Computed values

Calculations on a B atom (in BH2; bonded to 2 H, and to O of the surface) of reacted B2H6 (split into BH2 (on Hf and O) and BH4 (on Hf)) on bare monoclinic HfO2(001) (coverage 0.95 per nm²) with r2SCAN on r2SCAN+rVV10 geometries (remark: the surface is metastable, as it has a lower form; other products may be lower) yield a ground-state QTAIM charge of B of 2.02 e, a net Bader charge of the core-ionized boron atom, core-hole charge included of 0.75 e and a Bader electrons gained by the adsorbate upon core-hole creation (overestimates the charge transfer) of 0.60.